Computed values

## zinc-blende CdTe (F-43m), Mg on Cd's site
DD-RSH-CAM results
shortest Mg–Te bond length, q = 0: 2.76 Å
off-centre displacement of the Mg atom at charge 0: 0.03 Å